Formula; Symmetry; Case; Method; Remark; Result
copper dialuminide; I4/mcm; interstitial bromine (Br_{i}) diffusion, least favorable direction for diffusion, contained in the (001) plane; PBEsol + harmonic transition-state theory on rescaled r²SCAN geometries and vibrations; "not checked against measurements; the small cell strains the interstitial, raising its energy; the small cell strains the saddle, raising its energy; the whole cell distorts at a saddle, so it may depend much on the cell's size; one saddle of the network is mostly a move of host atoms, with an assumed prefactor; one hop wasn't confirmed by a DFT saddle, so a barrier may be higher; most of the impurity would be trapped at vacancies, so a measured diffusivity would be lower"; "log₁₀ D (D in m²/s) at 100 °C -29.2; log₁₀ D (D in m²/s) at 400 °C -18.9; log₁₀ D (D in m²/s) at 800 °C -13.9; Arrhenius activation energy Ea of diffusion at 400 °C 1.74 eV; common logarithm of the diffusion frequency factor D₀ in m²/s at 400 °C -5.8"
TiSi2; Fddd; Br migration by the interstitial mechanism, at rest Br takes a site of Si and pushes that atom out, with a the shortest axis and c the longest, in the fastest direction, along [001]; r²SCAN + harmonic transition-state theory; "not checked against measurements; the small cell strains the saddle, raising its energy; most of the impurity would be trapped at vacancies, so a measured diffusivity would be lower"; "log₁₀ D (D in m²/s) at 100 °C -38.8; log₁₀ D (D in m²/s) at 400 °C -24.5; log₁₀ D (D in m²/s) at 800 °C -17.9; Arrhenius activation energy Ea of diffusion at 400 °C 2.38 eV; common logarithm of the diffusion frequency factor D₀ in m²/s at 400 °C -6.7"
TiAl3; I4/mmm; O migration by the interstitial mechanism, in the slowest direction, nearly isotropic; r²SCAN+rVV10 + harmonic transition-state theory on rescaled r²SCAN geometries and vibrations; not checked against measurements; "log₁₀ D (D in m²/s) at 100 °C -11.9; log₁₀ D (D in m²/s) at 400 °C -9.3; log₁₀ D (D in m²/s) at 800 °C -8.4; Arrhenius activation energy Ea of diffusion at 400 °C 0.37 eV; common logarithm of the diffusion frequency factor D₀ in m²/s at 400 °C -6.5"
titanium monoaluminide; P4/mmm; interstitial phosphorus (P_{i}) diffusion, fastest direction: [001]; r²SCAN+rVV10 + harmonic transition-state theory on rescaled r²SCAN geometries and vibrations; "not checked against measurements; run without spin, though r2SCAN would give the crystal moments; most of the impurity would be trapped at vacancies, so a measured diffusivity would be lower"; "log₁₀ D (D in m²/s) at 100 °C -28.5; log₁₀ D (D in m²/s) at 400 °C -18.1; log₁₀ D (D in m²/s) at 800 °C -13.3; Arrhenius activation energy Ea of diffusion at 400 °C 1.72 eV; common logarithm of the diffusion frequency factor D₀ in m²/s at 400 °C -5.3"
NiAl; Pm-3m; F migration by the interstitial mechanism; RPBE + harmonic transition-state theory on rescaled r²SCAN geometries and vibrations; "not checked against measurements; most of the impurity would be trapped at vacancies, so a measured diffusivity would be lower"; "log₁₀ D (D in m²/s) at 100 °C -11.0; log₁₀ D (D in m²/s) at 400 °C -9.3; log₁₀ D (D in m²/s) at 800 °C -8.5; Arrhenius activation energy Ea of diffusion at 400 °C 0.29 eV; common logarithm of the diffusion frequency factor D₀ in m²/s at 400 °C -7.1"
tantalum(IV) carbide; Fm-3m; interstitial oxygen (O_{i}) diffusion; PBEsol + harmonic transition-state theory on rescaled r²SCAN geometries and vibrations; "not checked against measurements; most of the impurity would be trapped at vacancies, so a measured diffusivity would be lower"; "log₁₀ D (D in m²/s) at 100 °C -18.2; log₁₀ D (D in m²/s) at 400 °C -13.1; log₁₀ D (D in m²/s) at 800 °C -10.7; Arrhenius activation energy Ea of diffusion at 400 °C 0.86 eV; common logarithm of the diffusion frequency factor D₀ in m²/s at 400 °C -6.7"
cobalt monoaluminide; Pm-3m; interstitial sulfur (S_{i}) diffusion; r²SCAN + harmonic transition-state theory; "not checked against measurements; run without spin, though r2SCAN would give the crystal moments; the small cell strains the interstitial, raising its energy; the small cell strains the saddle, raising its energy; most of the impurity would be trapped at vacancies, so a measured diffusivity would be lower"; "log₁₀ D (D in m²/s) at 100 °C -14.7; log₁₀ D (D in m²/s) at 400 °C -11.2; log₁₀ D (D in m²/s) at 800 °C -9.6; Arrhenius activation energy Ea of diffusion at 400 °C 0.58 eV; common logarithm of the diffusion frequency factor D₀ in m²/s at 400 °C -6.9"
one oxygen atom introduced into the amorphous Ru37Ta37N26 structure; -; average over simulation cells, without tunneling correction; r²SCAN + harmonic transition-state theory; "not checked against measurements; an unconverged hop may be higher; for H in metallic glasses such barriers are mostly above the measured ones; a learned potential made the glass; may be off by several orders of magnitude"; "log10 diffusivity (m²/s, 25 °C) -48.2; log10 diffusivity (m²/s, 100 °C) -39.8; log10 diffusivity (m²/s, 400 °C) -25.1"